Computed values

A Hf atom (in C9H24HfN3; bonded to 3 N, and to 3 O of the surface) of the adsorbed product of the step Hf(NEtMe)4 → Hf(NEtMe)3* + NEtMe* on bare monoclinic HfO2(-111) (coverage 0.76 per nm²) was studied in r2SCAN ΔSCF on r2SCAN+rVV10 geometries (remark: its lab check passed, but had no case like this; the product may have lower forms; less sure for a transition metal in a compound), where its binding energy offset of the hafnium 4f7/2 photoemission peak from the substrate's own peak equals -0.39 eV, its initial-state contribution to the Hf 4f7/2 core-level shift relative to the substrate peak equals -0.32 eV and its final-state (screening) contribution to the Hf 4f7/2 binding energy shift from the substrate line equals -0.07 eV.